Computed values

Compound	Space group	Case	Functional	Remark	Result	experiment
AlRu$_2$Ta	No. 123	Nb$_{Ta}$, 1 in 8	DFT-PBE	-	near-Fermi-level density of states (DOS, window half-width ≈ 0.4 eV) 0.263 states/eV per atom	-
Ti$_8$C$_5$	No. 166	-	revTPSS	-	near-Fermi-level density of states (DOS, window half-width ≈ 0.4 eV) 0.497 states/eV per atom	-
PtNiSi2	Pmn21	-	r2SCAN+rVV10	-	near-Fermi-level density of states (DOS, window half-width ≈ 0.4 eV) 0.269 states/eV per atom	-
Ga$_4$In$_2$P$_3$Sb$_3$	No. 25	neutral V$_{Sb}$ (site 2 of 2), 24-atom cell	PBE+D4	-	near-Fermi-level density of states (DOS, window half-width ≈ 0.4 eV) 0.188 states/eV per atom	-
orthorhombic platinum silicide	No. 62	Pd$_{Pt}$, 1 in 16	DFT-PBEsol	-	near-Fermi-level density of states (DOS, window half-width ≈ 0.4 eV) 0.249 states/eV per atom	-
TiHfN	No. 65	-	DFT (LDA)	-	near-Fermi-level density of states (DOS, window half-width ≈ 0.4 eV) 0.492 states/eV per atom	-
Zr2CN	P4/nmm	neutral C interstitial, 32-atom cell	DFT (LDA)	-	near-Fermi-level density of states (DOS, window half-width ≈ 0.4 eV) 0.242 states/eV per atom	-
Sn2Ge5Si	R3m	-	DFT-PBE	-	near-Fermi-level density of states (DOS, window half-width ≈ 0.4 eV) 0.094 states/eV per atom	-
Pd	Fm-3m	Zn substituting for Pd, 1 in 27	DFT-PBE	doubtful: the average over energy may be far from the value at the Fermi level itself, and can even change the other way	near-Fermi-level density of states (DOS, window half-width ≈ 0.4 eV) 1.462 states/eV per atom	-
L12 Fe$_3$Al	-	-	DFT-PBEsol	-	near-Fermi-level density of states (DOS, window half-width ≈ 0.4 eV) 0.734 states/eV per atom; spin polarisation in the vicinity of the Fermi level -24.42 %; maximum local spin moment 2.275 μB	Fe3Al (DO3, Fm-3m): ordered moment 2.16 μB (for Fe, 298 K, Fe_II site (8 Fe neighbours), spin moment, neutron diffraction)
Si$_2$CGe	No. 156	-	revPBE	-	near-Fermi-level density of states (DOS, window half-width ≈ 0.4 eV) 0.189 states/eV per atom	-
TaNbCN	R3m	-	DFT-r2SCAN	-	near-Fermi-level density of states (DOS, window half-width ≈ 0.4 eV) 0.280 states/eV per atom	-
W$_2$Nb$_2$Se$_5$Te$_3$	No. 156	I$_{Te}$ (site 1 of 3), 1 in 9	DFT (LDA)	doubtful: the average over energy may be far from the value at the Fermi level itself, and can even change the other way	near-Fermi-level density of states (DOS, window half-width ≈ 0.4 eV) 0.461 states/eV per atom	-
Ta$_5$ZrC$_6$	No. 164	S$_{C}$ (site 1 of 3), 1 in 24	DFT-r2SCAN	-	near-Fermi-level density of states (DOS, window half-width ≈ 0.4 eV) 0.272 states/eV per atom	-
Al$_2$Ga$_2$NAs$_3$	No. 6	-	DFT-PBEsol	doubtful	near-Fermi-level density of states (DOS, window half-width ≈ 0.4 eV) 0.130 states/eV per atom	-
PbZn	No. 221	Ag$_{Zn}$, 1 in 16	DFT-r2SCAN	-	near-Fermi-level density of states (DOS, window half-width ≈ 0.4 eV) 0.421 states/eV per atom	-
cubic tantalum carbide	-	neutral V$_{C}$, 32-atom cell	DFT-PBE	-	near-Fermi-level density of states (DOS, window half-width ≈ 0.4 eV) 0.332 states/eV per atom	-
TiZrHfN$_3$	No. 156	neutral Ti$_{Zr}$, under +1.5% of biaxial strain in the (0001) plane, 24-atom cell	DFT-PBEsol	-	near-Fermi-level density of states (DOS, window half-width ≈ 0.4 eV) 0.361 states/eV per atom	-
Ru$_2$LaAs$_2$	No. 139	-	DFT-r2SCAN	-	near-Fermi-level density of states (DOS, window half-width ≈ 0.4 eV) 0.501 states/eV per atom	-
In$_4$Cu$_2$Ag$_2$Pd$_5$Ni$_3$	No. 8	-	DFT-r2SCAN	-	near-Fermi-level density of states (DOS, window half-width ≈ 0.4 eV) 0.466 states/eV per atom; energy of mixing ΔE$_{mix}$ (reference states: Ni$_4$AgCuIn$_2$ and Pd$_4$AgCuIn$_2$, both in space group Pm) 14.59 meV/atom	-
LaNiBN	P4/nmm	Zn substituting for Ni, 1 in 8	DFT-r2SCAN	-	near-Fermi-level density of states (DOS, window half-width ≈ 0.4 eV) 0.411 states/eV per atom	-
PbSnPCl	R3m	S substituting for P, 1 in 7	DFT-PBE	-	near-Fermi-level density of states (DOS, window half-width ≈ 0.4 eV) 0.143 states/eV per atom	-
orthorhombic chromium monoboride	-	P$_{B}$, 1 in 12	AM05	-	near-Fermi-level density of states (DOS, window half-width ≈ 0.4 eV) 0.696 states/eV per atom	-
Mo$_3$WTa$_3$	No. 160	under -2.25% of biaxial strain in the (0001) plane	DFT-PBEsol	-	near-Fermi-level density of states (DOS, window half-width ≈ 0.4 eV) 0.490 states/eV per atom	-
MoW$_3$Si$_8$	No. 10	neutral V$_{Si}$ (site 1 of 4), 24-atom cell	DFT-PBEsol	-	near-Fermi-level density of states (DOS, window half-width ≈ 0.4 eV) 0.364 states/eV per atom	-
MoHfN$_2$	No. 187	-	revTPSS	-	near-Fermi-level density of states (DOS, window half-width ≈ 0.4 eV) 0.286 states/eV per atom	-
SrNb3O6	R3m	Ba substituting for Sr, 1 in 7	vdW-DF-C09	-	near-Fermi-level density of states (DOS, window half-width ≈ 0.4 eV) 0.430 states/eV per atom	-
Bi$_2$GaIn	No. 160	Se$_{Bi}$ (next to 3 Ga and 1 In), 12.5% Se	LAK	-	near-Fermi-level density of states (DOS, window half-width ≈ 0.4 eV) 0.167 states/eV per atom	-
CoTaSb	No. 216	-	DFT-PBE	doubtful	near-Fermi-level density of states (DOS, window half-width ≈ 0.4 eV) 1.026 states/eV per atom	-
alpha-tin monoxide	-	In$_{Sn}$, 1 in 16	DFT-r2SCAN	-	near-Fermi-level density of states (DOS, window half-width ≈ 0.4 eV) 0.083 states/eV per atom	-
RuNi$_3$Si$_8$	No. 221	-	DFT-PBEsol	-	near-Fermi-level density of states (DOS, window half-width ≈ 0.4 eV) 0.218 states/eV per atom; highest Γ-point phonon frequency of the simulation cell 441.1 1/cm; energy of mixing ΔE$_{mix}$ (reference states: NiSi$_2$ and RuSi$_2$, both in space group Fm$\bar{3}$m) -53.92 meV/atom	-
Hf$_5$N$_5$O$_2$	No. 12	Zr$_{Hf}$ (next to 4 N and 2 O), 1 in 15	rev-vdW-DF2	-	near-Fermi-level density of states (DOS, window half-width ≈ 0.4 eV) 0.112 states/eV per atom	-